Calculated properties

## orthorhombic YScO3 (space group Pnma)
DFT-r2SCAN results
crystal density: 4.92 g/cc
E_compound − E_competing phases: 16 meV atom⁻¹
lab value: density = 4.931 g/cm³ (perovskite, from unit-cell volume)

## orthorhombic LaO(O2) (space group Cmcm)
DFT-r2SCAN results
crystal density: 5.76 g/cc
E_compound − E_competing phases: 59 meV atom⁻¹
atomization energy per atom: 5.42 eV per atom

## L12 Mn3Ir (space group Pm-3m)
DFT-r2SCAN results
crystal density: 10.63 g/cc
E_compound − E_competing phases: -57 meV atom⁻¹
atomization energy per atom: 4.56 eV per atom
density of states at the Fermi energy: 0.37 per eV per atom
lab value: density = 11070 kg/m³ (L12 (AuCu3 type))

## tetragonal LuPa3N4 (space group P4/nmm)
DFT-PBEsol results
crystal density: 13.36 g/cc
E_compound − E_competing phases: 19 meV atom⁻¹
density of states at the Fermi energy: 0.56 per eV per atom

## orthorhombic KY4Ge5 (space group Cmcm)
DFT-r2SCAN results
crystal density: 5.19 g/cc
E_compound − E_competing phases: 30 meV atom⁻¹
atomization energy per atom: 4.48 eV per atom
density of states at the Fermi energy: 0.44 per eV per atom

## rhombohedral Ca2Sc8Pt9 (space group R-3m)
DFT-r2SCAN results
crystal density: 10.02 g/cc
E_compound − E_competing phases: 13 meV atom⁻¹
atomization energy per atom: 5.83 eV per atom
density of states at the Fermi energy: 0.49 per eV per atom

## La5Al3Ti3O18 (space group P-1)
DFT-HSE06 results
crystal density: 5.95 g/cc
E_compound − E_competing phases: 19 meV atom⁻¹

## ScPdB3 (space group P-6m2)
DFT-PBEsol results
crystal density: 6.08 g/cc
E_compound − E_competing phases: 96 meV atom⁻¹
density of states at the Fermi energy: 0.43 per eV per atom

## orthorhombic Ac3GeS2 (space group Pmma)
DFT-r2SCAN results
crystal density: 7.35 g/cc
E_compound − E_competing phases: 25 meV atom⁻¹
atomization energy per atom: 5.28 eV per atom
density of states at the Fermi energy: 0.30 per eV per atom

## orthorhombic Hf2Ti19Al39 (space group Pmmm)
DFT-r2SCAN results
crystal density: 4.03 g/cc
E_compound − E_competing phases: 18 meV atom⁻¹
atomization energy per atom: 4.48 eV per atom
density of states at the Fermi energy: 0.36 per eV per atom

## monoclinic K2CeO3 (space group C2/m)
DFT-r2SCAN results
crystal density: 4.21 g/cc
E_compound − E_competing phases: -122 meV atom⁻¹
atomization energy per atom: 5.01 eV per atom

## tetragonal Rb4KAu2Br3 (space group P4/mmm)
r2SCAN+rVV10 results
crystal density: 5.16 g/cc
E_compound − E_competing phases: 15 meV atom⁻¹
atomization energy per atom: 2.91 eV per atom

## CaPd3 (space group Pm-3m)
DFT-r2SCAN results
crystal density: 8.74 g/cc
E_compound − E_competing phases: 49 meV atom⁻¹
atomization energy per atom: 4.12 eV per atom
density of states at the Fermi energy: 0.72 per eV per atom

## tetragonal TaBO4 (space group I41/a)
DFT-r2SCAN results
crystal density: 8.71 g/cc
E_compound − E_competing phases: 208 meV atom⁻¹
atomization energy per atom: 6.97 eV per atom
lab value: TaBO4 (behierite, I41/amd): density = 7.86 g/cm³

## MoO3 (space group P4bm)
r2SCAN+U results
crystal density: 4.10 g/cc
E_compound − E_competing phases: 34 meV atom⁻¹
lab value: MoO3 (orthorhombic, Pnma): density = 4.71 g/cm³

## rhombohedral Ca4ZnO5 (space group R-3m)
DFT-r2SCAN results
crystal density: 3.95 g/cc
E_compound − E_competing phases: 53 meV atom⁻¹
atomization energy per atom: 5.25 eV per atom